First-principles data

## K2LuInO4 [P2/m]
r²SCAN results
ρ: 6.030 g/cc
mean distance to the closest neighbouring atom: 2.360 Å
unit-cell parameter a: 5.774 Å
lattice constant b: 3.343 Å
c lattice constant: 6.466 Å
angle β between the conventional lattice vectors a and c: 107.6 °

## DyV2O6 [P-31m]
GGA-PBEsol results
ρ: 5.853 g/cc
mean distance to the closest neighbouring atom: 1.927 Å
unit-cell parameter a: 4.931 Å
c lattice constant: 4.856 Å
average distance from the V site to its 6 nearest neighbors: 1.884 Å

## Al4P3As [R-3m, rhombohedral]
GGA-PBEsol results
ρ: 3.474 g/cc
mean distance to the closest neighbouring atom: 2.516 Å
unit-cell parameter a: 3.581 Å
c lattice constant: 35.62 Å
average distance from the Al site to its 6 nearest neighbors: 2.546 Å

## MgHfO3 (magnesium hafnate) [R-3, rhombohedral]
r²SCAN results
ρ: 7.266 g/cc
mean distance to the closest neighbouring atom: 2.033 Å
unit-cell parameter a: 5.303 Å
c lattice constant: 14.12 Å
average distance from the Mg site to its 6 nearest neighbors: 2.135 Å

## Hg2Be3S4Se [R3m, rhombohedral]
r²SCAN results
ρ: 5.535 g/cc
mean distance to the closest neighbouring atom: 2.228 Å
unit-cell parameter a: 3.695 Å
c lattice constant: 48.36 Å
average distance from the Be site to its 4 nearest neighbors: 2.205 Å

## BeZnTe2 [I-42d]
r²SCAN results
ρ: 5.382 g/cc
mean distance to the closest neighbouring atom: 2.505 Å
unit-cell parameter a: 5.899 Å
c lattice constant: 11.69 Å
average distance from the Be site to its 4 nearest neighbors: 2.461 Å

## La2In3Ge [Pmm2, orthorhombic]
r²SCAN results
ρ: 6.884 g/cc
mean distance to the closest neighbouring atom: 2.904 Å
unit-cell parameter a: 4.448 Å
lattice constant b: 4.682 Å
c lattice constant: 8.048 Å
average distance from the In site to its 3 nearest neighbors: 2.704 Å

## Sr3CaAg6In2 [Pm, monoclinic]
r²SCAN results
ρ: 6.274 g/cc
mean distance to the closest neighbouring atom: 2.969 Å
unit-cell parameter a: 7.835 Å
lattice constant b: 4.837 Å
c lattice constant: 8.247 Å
angle β between the conventional lattice vectors a and c: 92.43 °

## Sr2Pd [Fm-3m, cubic]
GGA-PBEsol results
ρ: 4.700 g/cc
mean distance to the closest neighbouring atom: 3.185 Å
unit-cell parameter a: 7.356 Å
average distance from the Pd site to its 8 nearest neighbors: 3.185 Å

## HfNb2Pt [P42/mmc, tetragonal]
r²SCAN results
ρ: 12.94 g/cc
mean distance to the closest neighbouring atom: 2.684 Å
unit-cell parameter a: 5.203 Å
c lattice constant: 5.304 Å
average distance from the Hf site to its 14 nearest neighbors: 3.041 Å

## HgMn3SeTe3 [P3m1, trigonal]
r²SCAN results
remark: not the ground state
ρ: 5.476 g/cc
mean distance to the closest neighbouring atom: 2.693 Å
unit-cell parameter a: 4.475 Å
c lattice constant: 14.46 Å
average distance from the Mn site to its 4 nearest neighbors: 2.708 Å

## Ra2SrS3 [Immm]
HSE results
ρ: 5.315 g/cc
mean distance to the closest neighbouring atom: 3.145 Å
unit-cell parameter a: 4.513 Å
lattice constant b: 6.449 Å
c lattice constant: 13.65 Å
average distance from the Ra site to its 6 nearest neighbors: 3.256 Å